First-principles data

Calculations on MgOCl in C2/m with r²SCAN+D3(BJ) yield a calculated smallest direct gap of 3.600 eV.
Calculations on NbCu in Cmcm (lattice parameters set to NbIr values) with HISS+SOC yield a calculated band gap of 0.00 eV.
Calculations on CsNaMg2P2 in P4mm with PET-MAD-S 1.6+D3(BJ) (machine-learned potential) yield a shear modulus (Hill average) of 16.47 GPa, a Young's modulus (Hill average) of 40.91 GPa, an elastic constant C11 of 73.26 GPa, an elastic constant C12 of 3.27 GPa, an elastic constant C13 of 14.44 GPa and an elastic constant C33 of 35.00 GPa.
With DFT (PBEsol), we obtain for TeO3 in R-3c ((10-10)-plane biaxial strain: +1.6%, cell clamped out of plane) (remark: doubtful) a static dielectric constant of 15.4.
Calculations on Na2In3BrCl4 in C2/m with hybrid DFT (HSE06) yield a calculated band gap of 2.58 eV.
With DFT (PBEsol), we obtain for SrLuZn2Ga2 in P-3m1 a lowest optical phonon at the zone centre (negative if imaginary) of 84.19 cm⁻¹, a resistivity from phonons at 300 K (in the basal plane) of 18.45 μΩ cm, a resistivity from phonons at 300 K (along c) of 41.01 μΩ cm, an electron-phonon coupling constant λ of 0.354 and an electrons' mean free path at 300 K of 8.276 nm.
Calculations on PdIn4Sb in C2/m with DFT (PBEsol) yield a mean distance from the Pd site to its 12 nearest neighbours of 3.240 Å.
With hybrid DFT (HSE06), we obtain for Ta2Hf2GeSi in P4mm a formation energy of -0.26 eV/atom.
With DFT (r2SCAN), we obtain for Ba3SiSe5 in I4/mcm a formation energy of -1.83 eV/atom.
With rev-vdW-DF2, we obtain for SiSTe in R-3m (remark: doubtful: it includes the strain energy of another functional's geometry) a formation energy of -0.17 eV/atom.
With MACE-MPA-0 (machine-learned potential), we obtain for Bi2RuAlO6 in R-3 a formation energy of -1.61 eV/atom.
Calculations on HfZrCB in P4/mmm with PET-OMAD-S (machine-learned potential) yield a bulk modulus of 187 GPa.
With hybrid DFT (HSE06), we obtain for InAlGa2AsSb3 in Pm a formation energy of -0.27 eV/atom.
With optB88-vdW, we obtain for In2GaBSb2P2 in Pmm2 a calculated band gap of 0.00 eV.
Calculations on Li3ClI2 in Imm2 (under biaxial strain of -0.75% in the (001) plane) with PET-OMat-S+D3(BJ) (machine-learned potential) yield a volume of 26.5 Å³/atom.
Calculations on MgTaNi2 in Fm-3m with DFT (r2SCAN) yield a bulk modulus of 170 GPa.
With hybrid DFT (HSE06), we obtain for Li4CuNI2 in Immm (remark: without LO-TO splitting) a highest zone-center phonon frequency of 614 cm-1.
Calculations on Ti3As4 in Pnma with r²SCAN+SOC yield a calculated band gap of 0.00 eV.
With r²SCAN+rVV10, we obtain for BaSrGe4P4 in P2/m a lattice constant a of 6.746 Å, a lattice constant b of 3.904 Å, a lattice constant c of 8.858 Å, a density of 4.704 g/cm³, a mean distance to the nearest neighbour of 2.629 Å and a β of the conventional cell of 104.6 °.
With r²SCANh, we obtain for NaCu2PSe4 in I-42m a calculated band gap of 1.95 eV.
With hybrid DFT (HSE06), we obtain for MoZn2Al in P4/mmm (+3% [100]/[001] shear strain) (remark: without LO-TO splitting) a highest zone-center phonon frequency of 336 cm-1.
Calculations on RuGa2 in I4/mmm with GAM yield a shear modulus (Hill average) of 120.8 GPa, a Young's modulus (Hill average) of 291.7 GPa, an elastic constant C11 of 262.1 GPa, an elastic constant C12 of 139.7 GPa, an elastic constant C13 of 99.46 GPa and an elastic constant C33 of 292.1 GPa.
With hybrid DFT (HSE06), we obtain for Hg5SSe4 in I4/mmm a formation energy of -0.08 eV/atom.
Calculations on YLu3B4 in Cm with WC (remark: doubtful: it includes the strain energy of another functional's geometry) yield a formation energy of -0.43 eV/atom.
Calculations on Nb3N in R-3c with r²SCAN+SOC yield a density of states within about 0.2 eV of the Fermi level of 0.679 states/eV per atom.
With DFT (r2SCAN), we obtain for Ca8N2Bi2TeSe in Amm2 (remark: without LO-TO splitting) a highest zone-center phonon frequency of 461 cm-1.
With mBEEF, we obtain for rock-salt ZnSe a density of states within about 0.2 eV of the Fermi level of 0.284 states/eV per atom and a mean Fermi velocity of 3.961 10⁵ m/s.
Calculations on InAlGa2O6 in Cm with DFT (PBEsol) yield a bulk modulus of 157 GPa.
With DFT (PBEsol), we obtain for Zr3IrNi2Zn3 in P-62m a bulk modulus of 154 GPa.
With DFT (r2SCAN), we obtain for Pt4Pd3Au5 in Cm a formation energy of -0.04 eV/atom.
Calculations on Mg5S4Te in I-4 with DFT (r2SCAN) yield a highest zone-centre vibration of the computed cell of 338.3 cm⁻¹.
Calculations on AgCuAl4 in P4/mcc with DFT (PBEsol) yield a bulk modulus of 101 GPa.